Simulation summary

K2NiF4-type dicalcium silicate (I4/mmm, No. 139), (001) surface, 17.4 Å thick layer | r2SCAN | E_vac − E_VBM: 4.07 eV
magnesium nitride (Ia-3, No. 206), Br(N) defect (site 2 of 2), 1 out of 16 | PBEsol+D3(BJ) (remark: doubtful: it includes the strain energy of another functional's geometry) | substitutional energy: 3.73 eV
MgC2 (P42/mnm), (110) surface, 13.9 Å film | PBEsol | electron affinity χ: 4.22 eV
ordered Mg0.2Zn0.8O (R3m, No. 160), Cl(O) defect (site 2 of 5), 1 out of 20 | LDA (remark: doubtful: it includes the strain energy of another functional's geometry) | substitutional energy: 2.67 eV
Hf2ZrIrAu2Al3 (Amm2, No. 38), (010) surface, 5.8 Å thick layer | MACE-MPA-0 (machine-learned potential) | specific surface energy: 1.79 J/m²
YAu2Ga2 (I4/mmm, No. 139), (100) surface, 7.9 Å thick layer | PBEsol | work function Φ: 4.23 eV
WRh5 (P-62m, No. 189) | PBEsol (remark: without LO-TO splitting) | highest phonon wavenumber at q = 0 (without LO–TO splitting): 254 cm^-1
rock-salt chromium nitride, Ta(Cr) defect, 1 out of 16 | r2SCAN (remark: not the ground state) | density of states within about 0.4 eV of the Fermi energy: 0.192 states/eV per atom | spin polarisation in the vicinity of the Fermi level: 16.55 % | maximum site-projected spin moment: 2.843 μ_B
TaWS2Te2 (P-6m2, No. 187), Nb(Ta) defect, 25% Nb doping | LDA (remark: doubtful: the cells may differ in a second way, such as a distortion that only some of them made, so their differences needn't come from the stated change) | density of states within about 0.4 eV of the Fermi energy: 0.613 states/eV per atom
NbAu2 (P6/mmm, No. 191), In(Nb) defect, 1 out of 9 | optB86b-vdW (remark: doubtful: it includes the strain energy of another functional's geometry) | substitutional energy: 1.07 eV
CdHgSSe (Cm, No. 8), Bi(S) defect (site 1 of 4), 1 out of 8 | r2SCAN (remark: doubtful) | cell spin magnetic moment: 0.222 μ_B | maximum site-projected spin moment: 0.060 μ_B
Ga3AlSeTe5 (Cm, No. 8), (010) surface, 6.2 Å thick layer | HSE06 | specific surface energy: 0.32 J/m²